First-principles data

formula & theory & remark & valence band offset E$_v$(film) − E$_v$(substrate) [eV] & conduction band offset E$_c$(film) − E$_c$(substrate) [eV] \\
\hline
R-3m CdCN2(11-20) on Pmn21 Cu2CdSiS4(010) & r2SCAN+rVV10 with HSE06 band edges & - & -0.402 & 0.838 \\
I4/mmm BaO2(110) on P21/m Zn3Mo2O9(001) & r2SCAN+rVV10 with HSE06 band edges & - & 1.59 & 1.04 \\
PtP$_2$(110) [Pa-3] on a CuInS$_2$(110) [I-42d] substrate & r2SCAN+rVV10 with HSE06 band edges & - & -0.0247 & 0.544 \\
Ia-3 Dy2O3(110) on P42/nmc HfO2(100) & r2SCAN+rVV10 with HSE06 band edges & 4f levels left out & -0.101 & -0.914 \\
RbHoO$_2$(0001) [R-3m] on a SnO$_2$(101) [P4$_2$/mnm] substrate & r2SCAN+rVV10 with HSE06 band edges & 4f levels left out & 2.36 & 4.57 \\
Mg$_2$Ge(110) [Fm-3m] on a Si(110) [Fd-3m] substrate, coincidence cell 4 & r2SCAN+rVV10 with HSE06 band edges & - & 0.313 & -0.382 \\
CdS(10-10) [P6$_3$mc] on a CaO(100) [Fm-3m] substrate & r2SCAN+rVV10 with HSE06 band edges & - & 0.378 & -2.74 \\
Cmcm Ta3N5(110) on P4/nmm SnO(001) & r2SCAN+rVV10 with HSE06 band edges & - & -1.15 & 0.843 \\